{"formula": "MgO", "case": "Mg vacancy defect, charge +1, spin 3/2, about C2v symmetry", "xc": "r2SCAN on HSE06 geometries", "remark": "HSE06, which gave the structure, may spread the hole too far", "total magnesium spin population [electrons]": -0.07, "total oxygen spin population [electrons]": 3.07}
{"formula": "alpha-quartz SiO2", "case": "N on the O site adjacent to Mg on the Si site, charge +2, spin 1/2, about C1 symmetry", "xc": "DFT-HSE06", "total magnesium spin population [electrons]": 0.00, "total nitrogen spin population [electrons]": 0.77, "total oxygen spin population [electrons]": 0.20, "total silicon spin population [electrons]": 0.03}
{"formula": "β-Si3N4", "sg": "P63/m, no. 176", "case": "O on the N site adjacent to Mg on the Si site, charge 0, spin 1/2, on the N site with 3 Si at a mean 1.74 Å, about C1 symmetry", "xc": "DD-PBE0 on HSE06 geometries", "total magnesium spin population [electrons]": 0.00, "total nitrogen spin population [electrons]": 0.99, "total oxygen spin population [electrons]": 0.00, "total silicon spin population [electrons]": 0.01}